DFT results

Within r²SCAN, tetragonal Al3Pt4MgSr2 [P-4m2] (remark: metallic, and in good metals electrons carry most of the heat) is found to have a bulk/shear modulus ratio of 4.11, a speed of sound (longitudinal) of 3.83 km/s, a S-wave velocity VS of 1.64 km/s, a mean sound velocity vm of 1.85 km/s, a characteristic Debye temperature Θ of 203 K and a minimum lattice thermal conductivity κ_min of 0.53 W/m-K.
hexagonal ZnMn6Ge6 [P6/mmm] was studied in r²SCAN, where its mean atomic volume equals 14.4 Å3/atom.
La2Ir4AuGe3 [P-4m2] was studied in r²SCAN, where its real part of the relative permittivity at 633 nm equals -0.23 and its ε2 at 633 nm equals 19.
triclinic Zn2HgK2Br6 [P-1] was studied in r2SCAN+rVV10, where its magnitude of CQ(Zn) equals 16.3 MHz and its highest Zn NQR frequency equals 4.46 MHz.
Within r2SCAN+rVV10, monoclinic Yb3NdS6 [P21/m] is found to have a total magnetic moment without the Nd 4f contribution of 0.00 μB per formula unit.
tetragonal Zn2Rh4VGe [P4/mmm] was studied in r²SCAN, where its ρλ product along the least favorable axis equals 36.3 ×10⁻¹⁶ Ω m².
trigonal CdCu2Cs3Br9 [P-3m1] was studied in r2SCAN+rVV10, where its heat of formation equals -1.21 eV atom⁻¹.
Within r2SCAN+rVV10, Co2MnTe6 [C2/m] is found to have a density of states at the Fermi energy of 0.34 per eV per atom.